Simulation summary

Task: estimate the transition-state theory on optB88-vdW//r2SCAN+rVV10 result for the reaction [C5H13O2Si]* + Ru(tmm)(CO)3 → [C5H13O2Si]Ru(tmm)(CO)2* + CO (Ru(tmm)(CO)3 = tricarbonyl(trimethylenemethane)ruthenium) at a full inhibitor layer of trimethoxy(propyl)silane (bound by Si(nPr)(OMe)3 + H* → SiC5H13O2* + CH4O; 2.5 per nm²), less one molecule per cell, on amorphous HfO2 with 6.7 OH per nm² (1.19 nm² cell, gas at 10 Pa) (remark: not checked against measurements; an unconfirmed saddle; one patch of a glass that a learned potential made; with estimated vibrations).
Answer: log10 of the first-order rate constant for reaction of the adsorbed species, in s⁻¹, at 250 °C -4.9

Q: What does r2SCAN+rVV10 give for BuOH adsorbed on Ru(0001), with a full layer of H in fcc hollows (coverage 0.99 per nm², intact)?
A: The Bader net charge on the adsorbed molecule or its fragments is -0.01 e and the Φ(with adsorbate) − Φ(without adsorbate) is -0.31 eV.

Q: What does DFT-HSE06 give for the O vacancy (VO) in monoclinic zirconium dioxide [P21/c] (on the O site with 4 Zr neighbours at a mean 2.21 Å, net spin 0 μB at charge 0 and 1 μB at charge -1) (remark: the host also self-traps holes; such values missed their lab check)?
A: The photoluminescence linewidth at 0 K for recombination of a valence-band hole with the defect in charge state -1 is 0.48 eV.

Q: What does PBE0-D3(BJ)//ωB97X-D3(BJ) give for an intermediate minimum on the potential energy surface for the gas-phase ligand exchange Hf(CH3O)4 + BH3 → HfH(CH3O)3 + BH2OCH3 (singlet, with both the old and the new bonds) (remark: not checked against measurements)?
A: The relative enthalpy at 298 K (vs. separated reactants) is -140.9 kJ/mol.

Task: estimate the LAK on r2SCAN geometries result for As-substituted Si3Ge (P-4m2, 2.08% of Si atoms replaced, dopant density 7.5×10²⁰ cm⁻³) (ordered alloy, periodic array of neutral dopants, site beside 2 Si and 2 Ge, at the undoped r2SCAN lattice, site symmetry mm2, no spin-orbit coupling) (remark: not checked against measurements; another form is close in energy, and other methods may prefer it).
Answer: energy of the conduction valley at 0.33 of the way from Γ to Z relative to the band edge (undoped host) 0.156 eV and change on doping in the energy of the conduction valley at 0.33 of the way from Γ to Z relative to the band edge -0.026 eV

Task: estimate the DFT-HSE06 result for polar orthorhombic (Pca21) ZrO2 with Mn on 9.38% of the cation sites and compensating vacancies on 4.69% of the O sites (stress-free, one quasi-random Zr29Mn3O61 cell) (remark: not checked against measurements; a more distorted form of the stress-free polar phase is lower).
Answer: Hill bulk modulus, B_H 182 GPa and modulus of rigidity (Hill average) 84 GPa

Task: estimate the r2SCAN+rVV10 result for the reaction [C7H17NO2Si]H* + Ru(EtCp)2 → [C7H17NO2Si]Ru(EtCp)* + EtCpH (Ru(EtCp)2 = bis(ethylcyclopentadienyl)ruthenium) at a full inhibitor layer of (3-aminopropyl)triethoxysilane (bound by APTES + H* → SiC7H18NO2* + C2H6O; 1.4 per nm²) on a-SiO2 slab with 4.1 surface OH per nm² (1.45 nm² cell) (remark: not checked against measurements; an unconfirmed saddle; one patch of a glass that a learned potential made; the slab has a lower form).
Answer: transition-state level, with the zero of energy at the separated reactants 1.71 eV and E_a from the adsorbed state 2.58 eV

Q: What does DFT-HSE06 give for an Al atom (bonded to 6 O at 1.84 to 2.05 Å; 0.1 Å into the amorphous ZrO2 from the interface) in a stack of a-ZrO2 on a-Al2O3 (remark: one small model of the interface)?
A: The ground-state intrinsic atomic orbital (IAO) charge on the aluminum atom is 1.18 e.

Q: What does RPBE + transition-state theory with r2SCAN vibrations give for a native Ti interstitial (Ti_i) in TiAl2 [Cmmm] (with the a axis shorter than b) (remark: the same calculation in r2SCAN missed its lab check on diffusion in compounds; a lower path may exist)?
A: The log₁₀ of the defect's own diffusivity parallel to a (cm²/s, not multiplied by defect concentration) at 300 °C is -11.9.

Q: What does binary-encounter-Bethe (BEB) theory on Hartree-Fock orbitals with an ωB97M-V threshold give for gaseous Ir(CO) (name: carbonyliridium) (remark: not checked against measurements; Hartree-Fock's electronic state may differ from DFT's)?
A: The electron collisional ionisation rate coefficient in a Maxwellian plasma with kT_e = 2 eV is 4e-16 m³/s, the electron collisional ionisation rate coefficient in a Maxwellian plasma with kT_e = 3 eV is 2.7e-15 m³/s, the electron collisional ionisation rate coefficient in a Maxwellian plasma with kT_e = 5 eV is 1.5e-14 m³/s and the electron collisional ionisation rate coefficient in a Maxwellian plasma with kT_e = 10 eV is 6.8e-14 m³/s.

Task: estimate the transition-state theory on r2SCAN+rVV10 result for the reaction [C5H4N]* + Mo(PhEt)2 → [C5H4N]Mo(PhEt)* + PhEt (Mo(PhEt)2 = bis(ethylbenzene)molybdenum) at a full inhibitor layer of pyridine (bound by pyridine → C5H4N* + ½ H2; 4.7 per nm²), less one molecule per cell, on clean tungsten (110) surface (1.48 nm² cell, gas at 10 Pa) (remark: not checked against measurements; from a constrained structure, not a true saddle; the top may be a constrained point on the way into the layer; with estimated vibrations).
Answer: log10 of the frequency factor for reaction of the adsorbed molecule in s⁻¹ at 250 °C 11.6 and log10 of the first-order rate constant for reaction of the adsorbed species, in s⁻¹, at 250 °C -11.0

Task: estimate the DFT-r2SCAN result for a free-standing (110) slab, 1.81 nm thick, of molybdenum disilicide [I4/mmm] (8 atomic layers, with 5.6 N atoms/nm² adsorbed in an ordered layer on the top face, 300 K, current along [1-1-1], by projection on atomic spheres).
Answer: relative contribution of atomic layer 6 from the top (molybdenum and silicon) to the ballistic conductance 7.0 %, relative contribution of atomic layer 7 from the top (molybdenum and silicon) to the ballistic conductance 8.8 % and relative contribution of atomic layer 8 from the top (molybdenum and silicon) to the ballistic conductance 40.4 %

Task: estimate the r2SCAN+rVV10 result for AlN(10-10), with one F on each top Al and one H on each top N, after replacing 3.2 N per nm² by 3 F each (0.93 nm² cell) (remark: a rebuilt layer, which a real surface needn't reach).
Answer: number of back bonds broken in the simulation cell 6

Task: estimate the r2SCAN-D4//ωB97X-D3(BJ) result for the gas-phase dissociative electron attachment e⁻ + Hf(OMe)4(PH3) → Hf(OMe)3(PH3)⁻ (as loosely held pieces) + OCH3 (remark: not checked against measurements).
Answer: thermochemical threshold at 0 K 4.57 eV

Task: estimate the detailed balance with unit sticking on r2SCAN+rVV10//rev-vdW-DF2 result for CH3OH adsorbed on Si-terminated PtSi(011) (axes b < a < c) (remark: the same calculation in rev-vdW-DF2 missed its lab check on binding energies).
Answer: log10 of the desorption rate constant in s⁻¹ at 200 °C 6.2, log10 of the desorption rate constant in s⁻¹ at 300 °C 7.9 and log10 of the desorption rate constant in s⁻¹ at 400 °C 9.0

Q: What does PBEsol on HSE06 geometries give for Mn on a lattice site (MnSi) in diamond cubic silicon (charge +1, spin 1, about Td symmetry, nucleus: Mn with 4 Si at 2.48 to 2.49 Å, part of the defect and with the most spin) (remark: not checked against measurements; may be spin-contaminated)?
A: The manganese-55 quadrupolar coupling constant is 0.00 MHz.

Task: estimate the LAK result for orthorhombic tantalum nickel selenide (r2SCAN structure, axes a < b < c) (remark: without dispersion, so weakly bound layers or chains may lie too far apart).
Answer: resistivity–mean free path product for transport along a, constant-λ approximation 43.7 ×10⁻¹⁶ Ω m², b-axis ρ₀λ figure of merit in the constant-mean-free-path approximation 646 ×10⁻¹⁶ Ω m², (ρ₀λ)_c, constant mean free path 356 ×10⁻¹⁶ Ω m² and ratio λ/⟨σ⟩ of mean free path to direction-averaged conductivity (constant λ) 110 ×10⁻¹⁶ Ω m²

Task: estimate the r2SCAN+rVV10 result for an isolated Co adatom on Cu(100) with 25% Mn in the top layer (remark: not checked against measurements; the added element's arrangement is assumed).
Answer: lowest hopping diffusion barrier 0.701 eV and exchange-mechanism migration barrier of the adatom at the surface 0.985 eV

Task: estimate the ωB97M-V/C-PCM//B3LYP-D4 result for the aqueous cleavage of the Si-O bond of Si(CH2Cl)(OH)2-OSiH3 (a cluster model of a low-k film or a silane's monolayer) by HF (3 further explicit waters, etchant at 1 mol/L, associative path) (remark: this method missed its lab check; the change with temperature is unreliable).
Answer: lg(k/s⁻¹) per bond from Eyring theory at 80 °C and c(etchant) = 1 mol/L 1.4

Q: What does ωB97M-V/SMD//B3LYP-D4 with 12 explicit outer waters give for the H⁺-consuming complexation of aqueous [Ti(OH)4(H2O)2] by H2NSO3⁻ yielding [Ti(H2NSO3)(OH)3(H2O)2] and H2O (ligand, in any protonation state: sulfamate) (remark: not checked against measurements, and ωB97M-V/SMD's mean absolute error on binding constants is 1.8 log units)?
A: The log10(K_eq) at T = 25 °C is 6.9 and the standard reaction free energy ΔG° at 25 °C is -39.6 kJ/mol.

Task: estimate the r2SCAN-D4//ωB97X-D3(BJ) result for the gas-phase dissociative ionization e⁻ + AlH(tBu) → Al(tBu) + H⁺ + 2 e⁻ (remark: not checked against measurements).
Answer: thermochemical threshold at 0 K 15.84 eV

Task: estimate the DD-r2SCAN result for the vacancy-vacancy pair (VO–VSc) in C-type scandia (in its lowest form at each charge) (remark: its two charges lie on unlike sites or axes; not checked against measurements).
Answer: transition level ε(2-/-) measured from the VBM 5.14 eV, pressure dependence of the (-1/-2) level above E_V, d(E_T − E_V)/dP 9 meV/GPa and shift per unit pressure of the (-1/-2) trap depth measured from the conduction band edge, E_C − E_T 0 meV/GPa

Q: What does r2SCAN + transition-state theory with a kT/h prefactor give for a C dangling bond (backed by three Si) near the interface of SiO2 on the polar faces of 4H-SiC (0.8 Å into the 4H-SiC from interface 2, the C face, (000-1), of 4H-SiC against SiO2, total charge -1, reaction: C-H + H in a bond of the channel → bare C + H2) (remark: one path at one site in one model; the bonds that change differ from those named; an end point may not be fully relaxed; a higher saddle may be missing; more than one step, with one saddle converged; the reactants have a lower arrangement; the same calculation in HSE06 missed its lab check)?
A: The order of magnitude, log10(k/s⁻¹), of the forward rate with zero-point vibrational energy correction at 125 °C is 5.8 and the order of magnitude, log10(k/s⁻¹), of the forward rate with zero-point vibrational energy correction at 400 °C is 9.0.

Q: What does TASK give for an N-Si2 dangling bond near the polar GaN/Si3N4 interfaces (3.4 Å into the amorphous Si3N4 from interface 2, the N face, (000-1), of GaN against Si3N4) (remark: one site in one model; one charge is only metastable; the glass itself may hold the carrier; the defect moves or rebonds away from this site; the same calculation in HSE06 missed its lab check)?
A: The (+1/0) charge transition level above the VBM of GaN is 0.25 eV.